| Crystal | Symmetry | System | Theory | Remark | Result |
|---|---|---|---|---|---|
| fourth intermediate in the aqueous cleavage of the Si-N bond of Si(NH2)3-NHSiH3 (a cluster model of silicon nitride) by acetic acid | - | 3 further explicit waters, etchant at 1 mol/L, associative path; at this point: adduct | B3LYP-D4/C-PCM | - | Si-N distance (bond to the leaving group) 2.010 Å |
| methylated a-SiO2 representing SiOCH, with surface densities of 2.8 nm⁻² for Si-CH3 and 1.4 nm⁻² for OH | - | HfCl4 adsorbed on a full inhibitor layer of acetic acid (bound by AcOH + OH* → C2H3O2* + H2O; 0.7 per nm²), 1.45 nm² cell | transition-state theory on rev-vdW-DF2//r2SCAN+rVV10 | not checked against measurements; one patch of a glass that a learned potential made; the slab may have a lower form; with estimated vibrations | Arrhenius activation energy of molecular desorption (250 °C) 0.87 eV; log10 of the rate constant of molecular desorption in s⁻¹ (150 °C) 6.7; log10 of the rate constant of molecular desorption in s⁻¹ (250 °C) 8.7; log10 of the rate constant of molecular desorption in s⁻¹ (350 °C) 10.0 |
| a-InGaZnO4 at a low density of 4.75 g/cm³ | - | O atom (bonded to 2 Ga and 1 Zn; 3.37 Å from the defect) at an O vacancy holding one H (charge -1; as H on metal; the missing O was bonded to 3 In; nearest metals In at 2.0 Å, In at 2.2 Å, In at 2.3 Å, Ga at 3.2 Å and Zn at 3.6 Å) | r²SCAN | such values missed their lab check; a learned potential made the glass; it may ionize in a larger cell; metals trap two of the electrons, and in HSE06 such forms are almost never as stable as charge +1 | quadrupole coupling C_Q of ¹⁷O 5.73 MHz; field-gradient asymmetry η 0.34 |
| Si(111):H (1 H per topmost Si) | - | ordered monolayer of the alkene C6H12 (Si-H* + R-CH=CH2 → Si-CH2CH2R*, R = butyl), 3.91 molecules per nm², 2 per cell | optB88-vdW on rev-vdW-DF2 geometries | not checked against measurements | reaction energy per molecule (from the uncoated surface and the gas, negative if favourable) -1.79 eV |
| amorphous hydrogenated silicon nitride (SiN:H) with 20 atomic percent hydrogen (simulation cell Si44N62H26) | - | reaction Si-H + NH3 → Si-NH2 + H2 of one molecule with one Si-H bond, mean over 3 typical bonds | r2SCAN on r2SCAN+rVV10 geometries | the same calculation in r2SCAN+rVV10 missed its lab check on reaction energies; the glass is a bond-switching model; at some sites it includes a lasting rearrangement of the glass | reaction energy (from the free gas and the empty glass, with the by-product removed to the gas, negative if favourable) -0.25 eV |
| AlCl3 on amorphous Al2O3 (7.2 F per nm²) | - | coverage 0.90 per nm², intact | r2SCAN+rVV10 | one small patch, and a learned potential made the glass; the surface is metastable, as it has a lower form; a bond of the surface opens | net Bader charge on the adsorbate 0.05 e; vacuum level shift on adsorption 0.56 eV |
| clean ruthenium (0001) surface | - | reaction [C2H3O2]* + Ru(EtCp)2 → EtCp* + [C2H3O2]Ru(EtCp)* (Ru(EtCp)2 = bis(ethylcyclopentadienyl)ruthenium) at a full inhibitor layer of acetic acid (bound by AcOH → C2H3O2* + ½ H2; 7.6 per nm²), 1.57 nm² cell | r2SCAN+rVV10 | not checked against measurements; from a constrained structure, not a true saddle | transition-state energy (relative to the separated reactants) 7.72 eV; activation barrier (from the adsorbed state) 8.25 eV |
| HfO2 (amorphous, bare surface) | - | butanethiol adsorbed, 1.19 nm² cell | optB88-vdW//r2SCAN+rVV10 | not checked against measurements; one patch of a glass that a learned potential made | molecular adsorption energy (negative if bound) -1.66 eV |
| cation–anion codoped Pca2₁ HfO2 (Sc on 3.12% of cation sites, F on 1.56% of anion sites) | - | stress-free, one quasi-random Hf31ScO63F cell, uniform polarization reversal with oxygen crossing the cation planes, through Pbcm | r2SCAN+rVV10 | not checked against measurements | switching barrier 163.1 meV per formula unit; energy of the reversed state relative to the start, with the dopants left in place 0.0 meV per formula unit; spontaneous polarization (half the charge switched along c) 67.3 μC/cm² |
| CH adsorbed on Si-terminated TaSi2(10-12) | - | - | optB88-vdW//rev-vdW-DF2 | the same calculation in rev-vdW-DF2 missed its lab check | formation energy (against CH4(g) and H2(g)) 0.69 eV |
| O2 adsorbed on the hydroxylated anatase TiO2 (001) surface (4.7 terminal OH nm⁻²) | - | coverage 0.78 per nm², intact | r2SCAN+rVV10 | not checked against measurements; the real surface's reconstruction is left out | adsorption energy (negative if bound) -0.17 eV |
| gaseous B(OEt)3⁺ | - | doublet, cation of: triethoxyborane (TEB) | ωB97X-D3(BJ) | - | Hirshfeld charge on the B atom 0.35 e; least positive Hirshfeld charge on one ethoxo ligand 0.05 e; most positive Hirshfeld charge on one ethoxo ligand 0.55 e; Hirshfeld spin population on the B atom 0.01; lowest Hirshfeld spin population on one ethoxo ligand 0.02; highest Hirshfeld spin population on one ethoxo ligand 0.93 |
| gas-phase dissociation WCl5(PMe3) → WCl4(PMe3) + Cl | - | - | ωB97M-V//ωB97X-D3(BJ) | not checked against measurements | bond dissociation energy at 0 K 2.55 eV |
| wurtzite Ga0.75Sc0.25N containing 12.5 at.% yttrium relative to total cations | - | stress-free, one quasi-random Ga30Sc12Y6N48 cell | r2SCAN+rVV10 | - | mean Bader charge of Ga 1.63 e; mean Bader charge of Y 1.99 e; mean Bader charge of Sc 1.89 e; mean Bader charge of N -1.74 e |
| γ''-NbNi3 | I4/mmm | r2SCAN structure | HSE06 + Boltzmann transport with a constant mean free path | the same calculation in r2SCAN missed its lab check | apparent carrier density from the size of the mean Hall coefficient at 295 K 6.44 ×10²² cm⁻³; Hall mobility at 295 K per nm of mean free path 0.722 cm²/(V s) |
| clean TiN (100) facet | - | (2,4-dimethylpentadienyl)(ethylcyclopentadienyl)ruthenium adsorbed on a full inhibitor layer of 3-hexyne (bound by hexyne → C6H9* + ½ H2; 2.8 per nm²), 1.78 nm² cell | optB88-vdW//r2SCAN+rVV10 | not checked against measurements | molecular adsorption energy (negative if bound) -1.05 eV |